Simulation summary

crystal & space group & method & result \\
\hline
ordered ZrSe₁.₅S₀.₅ & Pmn2₁ & r²SCAN+rVV10 & zirconium 4d occupation number per atom 2.6; selenium 4p occupation number per atom 4.5; occupied Se 4p band centre relative to the VBM -2.33 eV; sulfur 3p occupation number per atom 4.6; occupied S 3p band centre relative to the VBM -2.91 eV \\
CaAgZnGe₂ (calcium silver zinc germanide) & I-4m2 & DFT (r2SCAN) & germanium 4p occupation number per atom 3.7; Ge 4p-band center vs. E_F (occupied states) -3.17 eV \\
Ti₃Co₂In₃ intermetallic & P-62m & DFT (r2SCAN) & titanium 3d occupation number per atom 2.9; Ti 3d-band center vs. E_F (occupied states) -1.74 eV; cobalt 3d occupation number per atom 7.8; Co 3d-band center vs. E_F (occupied states) -2.14 eV; indium 5s occupation number per atom 1.1; In 5s-band center vs. E_F (occupied states) -6.31 eV \\
MnAgAuZn intermetallic & F-43m & DFT (r2SCAN) & zinc 3d occupation number per atom 10; Zn 3d-band center vs. E_F (occupied states) -7.70 eV \\